According to r2SCAN, Va_N[0] in Ti5Sb3N (space group P63/mcm, no. 193) (N-rich) has a formation energy of 2.6 eV.
At the r2SCAN level, a neutral O vacancy in InWO4 (space group P2/c) (O-rich) shows a formation energy of 3.4 eV.
According to r²SCAN+rVV10, Va_Pd[0] in CuPdS2 (space group Pmna, no. 53) (Pd-rich) has a formation energy of 2.1 eV.
According to r2SCAN, Va_Si[0] in BeAl2SiN4 (space group Pc, no. 7) (Si-rich) has a formation energy of 11.0 eV.